crystal; symmetry; case; theory; remark; result
zinc-blende Ge0.5Si0.5; #216; substitutional Cu on the Ge site, ordered host, defect in charge state -1; DFT-r2SCAN; rough, as its electronic state depends on the k-points; "shortest Cu–Si interatomic distance 2.26 Å; 2nd to 3rd shortest Cu–Si interatomic distance 2.27 Å; Cu–Si distance (4th nearest Si atom) 2.29 Å"
4H-silicon carbide; -; substitutional Cu on the C site, 4H phase, k site of the C sublattice, net charge +3, with off-center relaxation of Cu; DFT-r2SCAN; -; "d(Cu–Si) for the nearest Si atom among the neighbours of Cu and of its original site 2.30 Å; Cu–Si stretching force constant for the nearest Si among the neighbors of Cu and of its initial site 6.5 eV/Å²; d(Cu–Si) for the 2nd–4th closest Si neighboring Cu or its starting site 2.31 Å; radial force constant for the 2nd to 4th shortest Cu–Si contacts (counting Si atoms neighbouring Cu or its unrelaxed site) 5.6 eV/Å²"